Calculated properties

Formula & Symmetry & Functional & Remark & Result \\
\hline
La2MgAu4Ge3 & P-4m2, No. 115 & r2SCAN meta-GGA & - & bulk modulus K 93 GPa \\
CsPbPdF6 & Imma, No. 74 & r²SCAN shifted to the HSE06 gap & - & direct-transition absorption onset at α = 1 × 10⁴ cm⁻¹ 3.16 eV; theoretical offset of the absorption onset above the band gap 0.23 eV; direct-transition absorption onset at α = 10 × 10⁴ cm⁻¹ 3.19 eV; α_dir(589 nm) 0.00 per μm; theoretical maximum power conversion efficiency of a 0.5 μm thick solar cell from direct absorption 2.9 % \\
Sc4Ru5In & P4/mmm, No. 123 & r2SCAN meta-GGA & - & Fermi-level DOS projected onto Sc 3d orbitals (per eV per Sc atom) 0.31; Fermi-level DOS projected onto Ru 4d orbitals (per eV per Ru atom) 1.12; Fermi-level DOS projected onto In 5s orbitals (per eV per In atom) 0.038; Fermi-level DOS projected onto In 5p orbitals (per eV per In atom) 0.23 \\
Sc2HfAu3 & Cmmm, No. 65 & r2SCAN meta-GGA & - & shortest Hf–Au distance 2.89 Å; shortest Sc–Au distance 2.93 Å \\
Zr4RhPd & Cmmm & r2SCAN meta-GGA & - & interband ε2 at 3 eV 14; interband ε2 at 5 eV 12 \\
Ba2HfO4 & Pbam, No. 55 & r2SCAN meta-GGA & - & single-crystal elastic constant C44 57.5 GPa; single-crystal elastic constant C55 26.7 GPa; single-crystal elastic constant C66 50.8 GPa \\
Ag2SnAsTe4 & P2/m, No. 10 & r²SCAN+rVV10 & metallic, and in good metals electrons carry most of the heat & bulk-to-shear modulus ratio 2.29; longitudinal acoustic velocity 3.66 km/s; shear sound velocity 1.92 km/s; average acoustic velocity 2.15 km/s; Debye temperature (ΘD) 216 K; minimum lattice contribution to the thermal conductivity 0.47 W/m·K \\
Ti3Al & Pmmn, No. 59 & r2SCAN meta-GGA & - & Vzz at the Al nucleus 0.47 ×10²¹ V/m²; EFG asymmetry parameter η at the Al site 0.60; Al quadrupolar coupling constant CQ (absolute value) 1.66 MHz; highest-frequency Al NQR line 0.468 MHz \\